monoclinic Ba₂MgGa₂P₄ [C2/m]
functional: DFT-r2SCAN
energy separation ΔE to the next valence band: 0.84 eV

trigonal RbAl(SeO₄)₂ [P3̄]
functional: DFT-r2SCAN
energy separation ΔE to the next valence band: 0.00 eV

C2H5Cl3O [Pca21]
functional: r²SCAN+rVV10
energy separation ΔE to the next valence band: 0.00 eV

hexagonal beryllium fluoride [P6₂22]
functional: DFT-r2SCAN
energy separation ΔE to the next valence band: 0.00 eV

BaAl2Te4 [P4/nbm]
functional: r²SCAN+rVV10
energy separation ΔE to the next valence band: 0.00 eV

rhombohedral La₃LuZr₄O₁₄ [R3̄m]
functional: DFT-r2SCAN
energy separation ΔE to the next valence band: 0.00 eV

monoclinic Tl₃Pr₂TbS₆ [C2/m]
functional: r²SCAN+rVV10
energy separation ΔE to the next valence band: 1.07 eV

hexagonal Hf₂I₃Br₃ [P6̄2m]
functional: r²SCAN+rVV10
energy separation ΔE to the next valence band: 2.97 eV

C10H12Cl2N2 [P21/c]
functional: r²SCAN+rVV10
energy separation ΔE to the next valence band: 0.00 eV

C13H13NO3S [P21]
functional: r²SCAN+rVV10
energy separation ΔE to the next valence band: 0.00 eV

triclinic C₃₂H₂₂Cl₂N₂O₄Pd [P1̄]
functional: r²SCAN+rVV10
energy separation ΔE to the next valence band: 0.00 eV

rhombohedral Na₂CuRhCl₆ [R3]
functional: DFT-r2SCAN
energy separation ΔE to the next valence band: 0.00 eV

triclinic Ti₂ON₂ [P1]
functional: DFT-r2SCAN
energy separation ΔE to the next valence band: 0.07 eV

Ti2Ni2AlSb [I-42d]
functional: DFT-r2SCAN
energy separation ΔE to the next valence band: 0.00 eV

monoclinic lead scandium antimonate [C2/c]
functional: DFT-r2SCAN
energy separation ΔE to the next valence band: 0.16 eV

monoclinic Tl₃Pm₂AcTe₆ [C2/m]
functional: r²SCAN+rVV10
energy separation ΔE to the next valence band: 0.87 eV